Simulation summary

r²SCAN predicts that a (101̄0)-oriented rhombohedral Bi1 Ho1 O3 surface (space group R3c, No. 161) has an E_surf of 1.0 J/m².
HSE predicts that tetragonal Nd(HCO₂)(SO₄)·H₂O (space group P4₁, No. 76) (remark: 4f levels left out) has a theoretical lowest direct bandgap of 6.46 eV and a theoretical band gap in the presence of spin-orbit coupling of 6.44 eV.
HSE gives triclinic Bi3 O7 Sb1 (space group P1̄, No. 2) an E_form of -1.2 eV per atom.
r2SCAN, with independent particles gives Sc2SnO (space group Pnma) a k_film(248 nm) of 1.93 and a real part of the film's complex refractive index at 248 nm of 1.71.
r2SCAN+rVV10 predicts that the (011̄2) facet of rhombohedral KBO₂ (potassium metaborate) (space group R3̄c, No. 167) has an ionization potential of 4.3 eV.
HSE gives rhombohedral Sn₂O₃ (tin sesquioxide) (space group R3̄, No. 148) a theoretical lowest direct bandgap of 3.54 eV, a density of 5.03 g/cm^3 and an E_compound − E_competing phases of 47 meV per atom.
phonons alone in r2SCAN, at 300 K predicts that Ca2ZrN2 (space group P-3m1) has a r2SCAN electron mean free path at 300 K of 15.2 nm.
r²SCAN predicts that monoclinic Ge1 Sc4 Se3 (space group C2/m, No. 12) has a density of 4.93 g/cm^3, an E_compound − E_competing phases of 0 meV per atom, a cohesive energy per atom of 5.11 eV per atom and a N(E_F) of 0.41 per eV per atom.
an independent-particle absorption spectrum (r2SCAN+U, shifted to HSE06's gap) gives monoclinic Ca2 O6 Ti1 W1 (space group P2₁/c, No. 14) (gap: HSE06, wavelength: 470, thickness: 500) a theoretical offset of the absorption edge above E_g of 0.64 eV, a refractive index at 470 nm of 2.03 and a birefringence value (Δn) at λ = 470 nm of 0.149.
r²SCAN predicts that Ti4NiBi2 (space group I4/mcm) has an incompressibility of 89 GPa.
AMSET without the carriers' screening of phonons (r2SCAN's bands fitted to HSE06's, with spin-orbit coupling) predicts that monoclinic P1 Se2 (space group P2₁, No. 4) has a μ_e (AMSET, 600 K) of 21 cm2/V·s, a maximum n-type power factor at 600 K (AMSET) of 18.4 μW/(cm K²), a Seebeck coefficient calculated with AMSET at 600 K and an electron concentration of 10¹⁹ cm⁻³ of -441 uV/K, a peak n-type ZT at 600 K with an assumed lattice thermal conductivity of 0.70, a μ_e (AMSET, 600 K, second-best axis) of 7 cm2/V·s and an intrinsic electron–polar-phonon scattering rate at 600 K of 95.6 per ps.
r²SCAN predicts that monoclinic Ba₂P₂Se₆ (barium hexaselenohypodiphosphate) (space group P2₁/c, No. 14) has a density of 4.54 g/cm^3, an E_compound − E_competing phases of -71 meV per atom and a cohesive energy per atom of 3.81 eV per atom.